gas-phase dissociative ionization e⁻ + ZrCl2(OtBu) → ZrCl2 + OtBu⁺ (rearranged) + 2 e⁻
functional: ωB97M-V//ωB97X-D3(BJ)
remark: not checked against measurements
thermochemical onset at 0 K: 11.23 eV